According to LDA on r²SCAN+rVV10 geometries, the 180° domain wall on (010) in polar orthorhombic (Pca21) HfO2 (with the tetragonal pattern reversed and the polar layers in register, which is locally Pbca, at -2% biaxial strain across the polar axis) (remark: not checked against measurements) has a domain-wall energy of -74.7 mJ/m² and a coherent wall-motion barrier per step with O passing through the cation plane of 230.6 mJ/m².
According to r2SCAN meta-GGA, the (100) 180° domain wall in orthorhombic Pca21 ZrO2 (with the tetragonal pattern reversed and the polar layers in register, at -1% biaxial strain across the polar axis) (remark: not checked against measurements) has a domain-wall energy of 211.2 mJ/m², a coherent wall-motion barrier per step with O passing through the cation plane of 27.3 mJ/m² and a polarization difference across the wall, with oxygen crossing the cation plane of 133.3 μC/cm2.
At the HSE06 on r²SCAN+rVV10 geometries level, the 180° domain wall on (010) in polar orthorhombic (Pca21) Hf0.5Zr0.5O2 (with the tetragonal pattern kept and the polar layers in register, cations ordered in planes that alternate along b) (remark: not checked against measurements) shows a domain-wall energy of 324.3 mJ/m² and a coherent domain-wall motion barrier per step, with O kept in its cation tetrahedron of 45.9 mJ/m².